DFT results

V_{Ta}⁰ (12-fold site) in Ta5As4 (I4/m) (As-rich case, periodic cell with 27 atoms) was studied in r2SCAN meta-GGA (remark: doubtful: it includes the strain energy of another functional's geometry), where its ΔEf equals 1.79 eV.
Within DFT (PBE), Cu_{i}⁰ in In3Al2P5 (Imm2) (30-atom simulation cell, with respect to the elemental phases) (remark: doubtful: it includes the strain energy of another functional's geometry) is found to have a ΔEf of 2.23 eV.
Within DFT-LDA, a neutral Mo-on-Se antisite (next to 2 Mo and 1 W) in WMoSe4 (Pmma) (24-atom cell, from the pure elements) (remark: doubtful: it includes the strain energy of another functional's geometry) is found to have a ΔEf of 5.57 eV.
O_{i}⁰ in δ-Pd2Al3 (P-3m1) (Pd-rich case, periodic cell with 30 atoms) was studied in r2SCAN meta-GGA (remark: doubtful: it includes the strain energy of another functional's geometry), where its ΔEf equals -2.02 eV.
Within DFT (PBE), V_{Ga}⁰ in Mg3GaAlO6 (R3m) (44-atom simulation cell, with respect to the elemental phases) is found to have a ΔEf of 8.30 eV.
Within DFT-LDA, Sn_{P}⁰ in tin triphosphide (R-3m) (P-rich case, periodic cell with 32 atoms) is found to have a ΔEf of 0.66 eV.
Within DFT (PBE), a neutral Ga vacancy (site 2 of 2) in InGa2Al3N6 (Cm) (36-atom cell, from the pure elements) is found to have a ΔEf of 6.94 eV.
Within PBEsol+D3(BJ), V_{As}⁰ (next to 1 Al and 3 Ga) in InGaAlAs3 (P3m1) (24-atom simulation cell, with respect to the elemental phases) (remark: doubtful) is found to have a ΔEf of 3.07 eV.
S_{Se}⁰ in In4Te2SeS (P3m1) (32-atom simulation cell, with respect to the elemental phases) was studied in PBE+D3(BJ) (remark: doubtful), where its ΔEf equals -0.14 eV.
Within PET-OMat-S+D3(BJ) (machine-learned potential), H_{i}⁰ in MgHfTa2O8 (P2) (24-atom simulation cell, with respect to the elemental phases) is found to have a ΔEf of 0.64 eV.
Li_{Cd}⁰ in LiAg2Cd (Fm-3m) (32-atom simulation cell, with respect to the elemental phases) was studied in SevenNet-0 (machine-learned potential), where its ΔEf equals -0.07 eV.
Within PBE+D3(BJ), a neutral O interstitial in 9R-ZnS (R3m) (24-atom cell, S-rich) (remark: doubtful: it includes the strain energy of another functional's geometry) is found to have a ΔEf of 0.16 eV.
Si_{Ge}⁰ (site 3 of 5) in SiGe (Cm) (Ge-rich case, periodic cell with 30 atoms) was studied in PET-OMat-S (machine-learned potential), where its ΔEf equals -0.05 eV.
Within r²SCAN+rVV10, a neutral C vacancy in CrNbC2 (R-3m) (28-atom cell, from the pure elements) (remark: doubtful: it includes the strain energy of another functional's geometry) is found to have a ΔEf of 0.19 eV.
A neutral As vacancy (site 4 of 6) in Ga5AlAs6 (Pm) (24-atom cell, from the pure elements) was studied in PET-OMat-S (machine-learned potential), where its ΔEf equals 2.88 eV.
V_{Zn}⁰ (site 5 of 6) in Zn3S2Se (Cm) (36-atom simulation cell, with respect to the elemental phases) was studied in PET-OMat-S (machine-learned potential), where its ΔEf equals 3.42 eV.